Simulation summary

[DD-RSH-CAM] ζ-diniobium pentoxide, point defect Arᵢ (remark: the guest may have taken a host atom's site): r_min(Ar–O), charge state q = +3 = 2.59 angstrom